Computed values

DFT-r2SCAN predicts that Na2Ba2GaGe2 in C2/m has a volume of 30.8 Å³ per atom.
r2SCAN+U predicts that HoCr2O5 in P-1 has a volume of 11.1 Å³ per atom.
DFT-r2SCAN gives Li7O2 in R-3m a volume of 11.8 Å³ per atom.
DFT-r2SCAN gives Li2ZnBe2O4 in Cm a volume of 10.5 Å³ per atom.
DFT-r2SCAN predicts that ScHgIn in P6_3/mmc has a volume of 22.0 Å³ per atom.
DFT-r2SCAN gives VMoC in Pna2_1 a volume of 11.6 Å³ per atom.
DFT-r2SCAN predicts that Ti3C in C2/m has a volume of 14.5 Å³ per atom.
r2SCAN+U gives NiHf2O5 in P2_1/c a volume of 11.0 Å³ per atom.
DFT-r2SCAN gives ScGaN2 in P6_3mc a volume of 11.7 Å³ per atom.
DFT-r2SCAN predicts that Rh4PtZn4Ge in R-3m has a volume of 13.5 Å³ per atom.
r2SCAN+rVV10 gives CoSiTe4 in P2/m a volume of 24.5 Å³ per atom.
DFT-r2SCAN gives Li23Mg6V3N16 in I-43m a volume of 9.9 Å³ per atom.